Computed values

Crystal, Symmetry, Theory, Atomic volume [Å³ per atom]
PbSn4Se5, C2/m, GAM, 30.9
tetragonal ScTaN₂O, #99, r²SCAN, 14.0
Ba6NiAg, P-31c, r²SCAN, 52.0
orthorhombic Cu₃In₂Sb, #38, PET-OMAD-S (machine-learned potential), 18.1
tetragonal MgAg₅Zn₂, #139, PET-OMAD-S (machine-learned potential), 16.1
trigonal Nb₃TiC₂Sn₂, #156, GGA-PBEsol, 15.3
hexagonal SrMgSi₄, #191, vdW-DF-cx, 19.6
trigonal AgNi₃Cu₂, #164, GGA-PBEsol, 11.7